DFT results

formula; symmetry; system; theory; remark; result
H3O⁺-mediated Si–N hydrolysis in the SiN_x cluster model Si(NH2)3-NHSiH3 in aqueous acid; -; 3 additional explicit water molecules, 1 M etchant, associative mechanism; PBE0-D3(BJ)/SMD//B3LYP-D4; this method missed its lab check; "Gibbs energy of the third intermediate relative to the separated reactants (adduct, 25 °C) -24.2 kJ/mol; Gibbs energy of the fourth transition state relative to the separated reactants (3 H transfers, 25 °C) -19.2 kJ/mol; Gibbs energy of the fourth intermediate relative to the separated reactants (adduct, 25 °C) -93.6 kJ/mol; Gibbs energy of the fifth intermediate relative to the separated reactants (adduct, 25 °C) -54.8 kJ/mol; Gibbs energy of the sixth transition state relative to the separated reactants (H transfer, 25 °C) -53.6 kJ/mol; Gibbs energy of the sixth intermediate relative to the separated reactants (adduct, 25 °C) -63.4 kJ/mol"
monoclinic HfO2; -; selenium at the oxygen position, 4-fold Hf-coordinated O site, mean distance 2.20 Å, total magnetic moment 0 μB for q = +4 and 1 μB for q = +3, metastable configuration for q = +3; hybrid DFT (HSE06); "it has rearranged away from the named sites; one charge is never the lowest (negative U); from an extrapolated curve; such barriers missed their lab check, and real ones can be far lower"; classical capture barrier from the configuration-coordinate curves (electron capture at charge +4) 0.28 eV
ZnO (wurtzite), Sr content 16.7% of cation sites; -; fully relaxed, single Zn40Sr8O48 SQS, single domain; DFT-PBEsol; the same calculation in r2SCAN+rVV10 missed its lab check; "piezoelectric constant d33 18.7 pm/V; piezoelectric constant d31 -8.9 pm/V; piezoelectric constant d15 -15.5 pm/V; piezoelectric constant d33,f of a clamped film (along c) 8.13 pm/V"
CH3C(CH2)CH3/β-Mo2N(001) (mixed Mo/N termination); -; -; r2SCAN+rVV10//rev-vdW-DF2; the same calculation in rev-vdW-DF2 missed its lab check on binding energies; "harmonic free energy of adsorption at 10 Pa (200 °C) -0.40 eV; harmonic free energy of adsorption at 10 Pa (300 °C) -0.13 eV; harmonic free energy of adsorption at 10 Pa (400 °C) 0.14 eV"
zinc-blende SiGe; F-43m; interstitial H, an ordered alloy, net spin 0 μB at charge +1 and 1 μB at charge 0, in a metastable form at charge 0; DFT (r2SCAN); one charge is never the lowest (negative U); "mass-weighted displacement ΔQ between the charge states (+1/0) 0.84 amu^½ Å; largest displacement of an atom between the charge states (+1/0) 0.04 Å"
interstitial Cu in amorphous Y2Si2O7; -; charge state q = -1, lowest-energy site per supercell, averaged over supercells; DFT (r2SCAN); "this method missed its lab check; a learned potential made the glass"; distance from Cu to its nearest atom 1.93 Å
wurtzite ZnO; P6_3mc, #186; hafnium at the zinc position, chemical potentials referenced to the elemental phases; hybrid DFT (HSE06); "a hybrid suits this metal reservoir poorly; not checked against measurements"; "formation energy with Fermi level in mid gap -5.47 eV; most stable charge with Fermi level in mid gap 2 e; formation energy with Fermi level at valence band top (charge +2) -8.02 eV"
gaseous GeBrI2⁺; -; singlet, cation of: bromodiiodogermyl radical; ωB97X-D3(BJ); -; "Hirshfeld charge on the Ge atom 0.43 e; Hirshfeld charge on the Br atom 0.11 e; Hirshfeld charge on each I atom 0.23 e"
Ru at the Cu(111)/C-terminated 3C-SiC(-1-1-1) coincidence interface; -; area per solute 0.72 nm², supercell with 13:9 surface cells, rotation angle 13.9°, in-plane strains in SiC of -1.4% and -1.4%; DFT-PBEsol; "the same calculation in r2SCAN missed its lab check; an idealized interface, with no sites tried inside the SiC; includes a transfer of charge that parted faces wouldn't have"; Rice-Wang change in the work of separation per solute atom (negative if embrittling) (solute on the SiC fracture surface) -0.09 eV
C; Fd-3m, #227; nitrogen in an interstitial position, at the chemical-potential limit giving the lowest formation energy, Δμ(N) = -1.03 eV (elemental reference); r2SCAN with HSE06 band edges; "a lower state may be missing; not checked against measurements"; "formation energy with Fermi level at valence band top (charge +1) 10.17 eV; formation energy with Fermi level at valence band top (charge 0) 10.93 eV; formation energy with Fermi level at valence band top (charge -1) 14.98 eV; formation energy with Fermi level in mid gap 10.93 eV"
OH-terminated amorphous InGaZnO4 (6.9 OH/nm²); -; "reaction O-Ta(NMe2)4* + H2O → O-Ta(NMe2)3(OH)* + HNMe2 (co-reactant's ligand exchange; following O-H* + Ta(NMe2)5 → O-Ta(NMe2)4* + HNMe2; the grafted Ta is bonded to two O of the surface), A = 1.16 nm² per surface cell"; HSE06-D3(BJ)//r2SCAN+rVV10; "r2SCAN+rVV10 missed its lab check on barriers; a higher saddle may lie on the way; a lower path may exist; one patch of a glass that a learned potential made; the barrier may be largely the molecule's release from another site"; "activation barrier (from the adsorbed state) 1.51 eV; transition-state energy (relative to the separated reactants) 0.64 eV; reverse barrier (from the adsorbed products) 1.57 eV"
vacancy-compensated Gd-doped Hf0.5Zr0.5O2 in the antipolar Pbca structure, 6.25% Gd on cation sites, 1.56% V_O on O sites; -; epitaxially strained to the (001) plane of the polar phase at -2% biaxial strain, in its own lowest-energy orientation, single Hf15Zr15Gd2O63 SQS; HSE06 on r2SCAN+rVV10 geometries; "not checked against measurements; 4f levels left out"; theoretical band gap (counting any defect levels) 5.06 eV
fluorinated α-Al2O3(0001), θ(F) = 15.3 nm⁻²; -; reaction Al(CH3CN)* + 3 F* → Al vacancy + AlF3(CH3CN)(g) at a top Al atom (originally bonded to 3 O and 3 F), surface area of 1.37 nm² per cell; rev-vdW-DF2//r2SCAN+rVV10; "not checked against measurements; a state may be metastable"; desorption energy of the etch product 1.79 eV
InMe3 adsorbed on amorphous SiO2 with 4.1 Si-CH3 per nm²; -; associative (non-dissociative) adsorption at 0.69 nm⁻²; r2SCAN+rVV10; "one small patch, and a learned potential made the glass; at best metastable, as a reacted form is lower in r2SCAN+rVV10"; "net Bader charge on the adsorbate -0.01 e; vacuum level shift on adsorption 0.34 eV"
the gas-phase dissociation GePhCl3⁻ → GePhCl2 + Cl⁻; -; -; ωB97M-V//ωB97X-D3(BJ); not checked against measurements; dissociation energy at 0 K 1.73 eV
diamond cubic Si; Fd-3m; S on Si's site next to interstitial Ni, net spin 1 μB at charge +1 and 0 μB at charge 0, in a metastable form at charge +1; HISS; "it has rearranged away from the named sites; such values missed their lab check"; "vertical emission energy if radiative (electron capture at charge +1) 0.36 eV; vertical photoionization energy (electron release from charge 0) 0.89 eV; vertical emission energy if radiative (hole capture at charge 0) 0.53 eV; vertical photoionization energy (hole release from charge +1) 1.06 eV"
densified glassy SiO2 with a single Mg interstitial; -; EF at midgap; PBEsol on r2SCAN geometries; "not checked against measurements; the glass is a bond-switching model"; most stable charge state 2 e
thermal ALD recipe for TaSi2 on silicon-terminated TaSi2(10-12) with Ta(N(CH3)2)5 dosed before SiH3N(CH3)2; -; doses: 10 Pa for 2 s then 100 Pa for 10 s, with 5 s purges; a mean-field microkinetic model on RPBE//rev-vdW-DF2 (worse than guessing on published processes); "this model missed its lab check; the model has no sink for the precursor's carbon, so any that stays limits growth; saturation is unsure, as dense layers rebuild the surface; no growth of TaSi2; that may be false, as this functional puts deposition too far uphill"; "net Si growth per cycle (400 °C) 0.00 atoms/nm²; net Ta growth per cycle (400 °C) 0.00 atoms/nm²"
tetragonal (P42/nmc) HfO2 with La on 6.25% of the cation sites and Mo on 3.12% of the cation sites; -; stress-free, one quasi-random Hf29La2MoO64 cell; DFT (LDA); "the same calculation in r2SCAN+rVV10 missed its lab check; the tetragonal cell is distorted, and is tetragonal only on average"; "mean static permittivity (at fixed strain) 30.9; lowest principal static permittivity (at fixed strain) 27.4; middle principal static permittivity (at fixed strain) 29.1; highest principal static permittivity (at fixed strain) 36.0"
gas-phase reaction GaF3 → GaF2 + F; -; -; CCSD(T)//PBE0-D3(BJ); not checked against measurements; bond dissociation enthalpy at 298 K 506.8 kJ/mol
CH2NC adsorbed on Co(0001); -; -; rev-vdW-DF2; -; "net Bader charge on the adsorbate -0.52 e; work function change on adsorption (one adsorbate per 0.85 nm²) -0.88 eV; highest harmonic wavenumber of the adsorbate 3137 cm-1"
K2Mg5Sn3 intermetallic; I4/mmm, #139; structure optimized with r2SCAN; r2SCAN + Boltzmann transport with a constant relaxation time; "this method missed its lab check on Hall coefficients for a constant mean free path; a component's sign depends on the scattering that is assumed; so anisotropic that a polycrystal's value can lie far from the mean"; "ordinary weak-field Hall coefficient at 295 K (negative if electron-like) (field along a) -3.77 ×10⁻¹⁰ m³/C; ordinary weak-field Hall coefficient at 295 K (negative if electron-like) (field along c) 45.7 ×10⁻¹⁰ m³/C; ordinary weak-field Hall coefficient at 295 K (negative if electron-like) (averaged over directions) 12.7 ×10⁻¹⁰ m³/C"
Mo(321) with adsorbed AlI; -; -; rev-vdW-DF2; this method missed its lab check; "adsorption energy (negative if bound) -4.08 eV; formation energy (against Al(s), HI(g) and H2(g)) -3.59 eV"
tantalum nitride TaN; P-62m, #189; diffusion of interstitial fluorine, kick-out path with F replacing lattice N, fastest axis [001]; r2SCAN + harmonic transition-state theory; "not checked against measurements; a lower path may have been missed"; "log10 of the diffusivity in m²/s (100 °C) -67.0; log10 of the diffusivity in m²/s (400 °C) -39.7; log10 of the diffusivity in m²/s (800 °C) -27.1; activation energy of diffusion (Arrhenius slope at 400 °C) 4.52 eV; log10 of the diffusion prefactor D0 in m²/s (400 °C) -5.8"